Calculated properties

According to r2SCAN+U, Fe3BO6 (space group Pnma) (at T = 600 K) has a lattice thermal conductivity of 3.6 W/(m K), an isotopically pure lattice thermal conductivity of 3.6 W/(m K), a lattice thermal conductivity in 100 nm grains of 3.0 W/(m K), a lattice thermal diffusivity of 0.94 mm²/s, an isochoric heat capacity of 3.84 MJ/(m³ K) and a heat capacity weighted anharmonic linewidth percent of frequency of 3.8.